(101)-oriented alpha-cristobalite SiO<sub>2</sub> with a silanol number of 4.9 OH/nm2 (all single silanols), reaction O-SiHCl2* + H2O → O-SiCl2(OH)* + H2 (co-reactant's ligand exchange; following O-H* + SiHCl3 → O-SiHCl2* + HCl; the grafted Si is bonded to one O of the surface), 1.63 nm² supercell
functional: HSE06-D3(BJ)//r²SCAN+rVV10 with a ωB97M-V cluster correction
remark: not checked against measurements
energy of adsorption of the unreacted species (exothermic taken as negative): -0.70 eV
ΔE<sub>rxn</sub> (separated reactants → separated products): -1.16 eV
ΔE<sub>rxn</sub> from separated reactants to products still adsorbed on the surface: -1.23 eV
desorption energy of the gaseous byproduct: 0.07 eV

bare monoclinic HfO2(-111), etch step *HfF + HF(g) → *HfF-F + H (on 1 O), where F is shared with Hf (HF splitting its H-F bond; once the site has reacted with 1 HF), 1.31 nm² cell
functional: RPBE//r²SCAN+rVV10
remark: not checked against measurements; a higher saddle may lie on the way; the saddle covers only a later part of the step
barrier height measured from the initial state of the reaction path: 0.16 eV
E<sub>TS</sub> − E<sub>separated</sub> reactants: -0.73 eV